DFT results

According to PBEsol, an isolated Co adatom on Ti(0001) under 3% biaxial compressive strain (remark: probably depends on the cell's size; the program warned about an electronic state; functionals disagree on its spin; the clean slab's structure differs between functionals) has a shortest distance to an Ti atom at the most stable adsorption site of 2.26 Å, a vertical distance above the outermost atom of the clean surface, at the minimum-energy site of 1.14 Å and an adatom local spin magnetic moment, magnitude, by Hirshfeld analysis at the energetically most favorable site of 0.00 Bohr magnetons.